Calculations on an ordered monolayer of the thiol C11H22S (R-SH → RS* + ½ H2, R = undec-10-enyl) on bare Ni(111) (3.85 molecules per nm², 1 per cell) with optB88-vdW on rev-vdW-DF2 geometries (remark: this kind of calculation missed its lab check; such changes were mostly too negative; noisy by about 0.05 eV) yield a coating-induced work function change of -1.07 eV. With HSE06 ΔSCF on r²SCAN+rVV10 geometries, we obtain for a C atom (in C10H16, which has no bond to the surface; bonded to 3 C; one of 4 alike) of reacted Sr(C5Me5)2 (split into C10H15Sr (on O) and C10H16 (with H from the slab, with no bond to the surface)) on low-cristobalite SiO2 (101) facet terminated by single silanols at 4.9/nm² (adsorbate coverage of 0.61 per nm²) (remark: its lab check passed, but had no case like this; other products may be lower) a C 1s core ionization energy (relative to the vacuum level of the surface with no adsorbate, calibrated using one experimental peak) of 289.64 eV. With r²SCAN+rVV10, we obtain for the band of the Ti-Cl stretch of Cl bonded to Ti (mixed with the antisymmetric Hf-O stretch of O bonded to three Hf and Ti; antisymmetric Hf-O stretch of OH bonded to two Hf; one mode per cell) at the reacting site after the step O-H* + TiCl4 → O-TiCl3* + HCl on hydroxylated (-111) face of monoclinic-phase HfO2 with singly coordinated OH at 2.3 nm⁻² and bridging OH at 2.3 nm⁻² (supercell cross-section 1.3 nm²) (remark: the product may have lower forms) a d_avg of the bonds involved in the stretching mode of 2.240 Å and an interatomic force constant along the bond axis, from the Cartesian Hessian of 10.7 eV/Å². With HSE06 ΔSCF on r²SCAN geometries, we obtain for Ta on Hf's site next to interstitial O in HfZrO4 [Pc] (polar orthorhombic phase, Hf and Zr in alternate (001) planes, charge +1, on the O site with 2 Zr at 2.04 to 2.16 Å and 1 Hf at 2.13 Å, atom: Zr with 8 O at 2.09 to 2.34 Å, 2.1 Å from the defect) (remark: such values missed their lab check, which had only other elements) a Zr 3d core-level binding energy shift from the defect-free crystal of 0.13 eV. With r²SCAN+rVV10//rev-vdW-DF2, we obtain for ScBr3(ad) → ScBr2(ad) + Br(ad) on Al/Sc-terminated Al3Sc(111) precovered with CH3 at 8.6 × 10¹⁴ cm⁻² (cell cross-section 1.16 nm^2) (remark: the same calculation in rev-vdW-DF2 missed its lab check on clean surfaces' barriers; the barrier may be too high, as the path starts above the reactants' lowest state; the saddle has no imaginary mode on a rigid slab; it binds differently on the clean surface) a transition-state energy relative to that on the clean surface, both referenced to the gas phase of 2.68 eV. With PBE0-D3(BJ)/SMD//B3LYP-D4, we obtain for Ge-N bond breaking by aqueous HF etchant on surface-oxidized Ge nitride (surface cluster model GeF3-NHGe(OH)3) (explicit solvation by 3 further H2O, 1 mol dm⁻³ etchant, by an associative mechanism) (remark: this method missed its lab check; the change with temperature is unreliable) a base-10 logarithm of the per-bond Eyring rate in s⁻¹ at 80 °C and an etchant concentration of 1 mol L⁻¹ of 5.2. With B3LYP-D4/C-PCM, we obtain for the first transition state in the aqueous cleavage of the Si-C bond of Si(OH)2F-CH2SiH3 (a cluster model of SiC or SiCO) by HF with H3O⁺ (3 further explicit waters, etchant at 1 mol/L, its parts already together, associative path; at this point: Si-F forms and H transfer) an internuclear distance of the scissile Si–C bond to the leaving group of 1.844 Å, an imaginary frequency (absolute value) of 233 cm^-1, a bond-forming Si–F distance of 2.216 Å and an angle between the forming bond and the leaving-group bond of 83 °. With harmonic transition-state theory on optB88-vdW//rev-vdW-DF2, we obtain for Ti(CH3)2* dissociation to Ti(CH3)* and CH3* on the silicon-terminated (021) surface of C49-phase TiSi2 (a < c < b setting) (remark: the same calculation in rev-vdW-DF2 missed its lab check on barriers; a bond is so stretched that an adsorbate may be little more than its pieces) a log10 of the forward rate coefficient in s⁻¹ at 200 °C of 12.5, a log10 of the forward rate coefficient in s⁻¹ at 300 °C of 12.5 and a log10 of the forward rate coefficient in s⁻¹ at 400 °C of 12.5.